Computed values

We ran r²SCAN on tetragonal PbWO₄ (remark: of the electrons alone, at long wavelengths) and found that its RI is 2.14 and its birefringence Δn is 0.0620. As measured, PbWO4 (I41/a) has a refractive index of 2.3 (single crystal) and a size of the birefringence of 0.08 (stolzite, at 589 nm).

When ordered Ba₀.₆Sr₀.₄TiO₃ (C2/m) is calculated with LDA (remark: of the electrons alone, at long wavelengths), the RI is 2.56 and the birefringence Δn is 0.00291. Experimentally, Ba0.6Sr0.4TiO3 (alloy, Pm-3m) has a refractive index of 2.2 (film, at 790 nm).

When B1 RbF is calculated with r2SCAN+D3 (remark: of the electrons alone, at long wavelengths), the RI is 1.43 and the birefringence Δn is 0.000. In the lab, it shows a refractive index of 1.397 (at 589 nm).

We ran r2SCAN+rVV10 with independent particles and r2SCAN+rVV10's gap on chalcopyrite CdSnP2 (I-42d) (on the r2SCAN+rVV10 structure) (remark: at long wavelengths) and found that its RI is 3.31 and its birefringence Δn is 0.0243. When it is measured, the refractive index is 3.1 (chalcopyrite, at 1600 nm).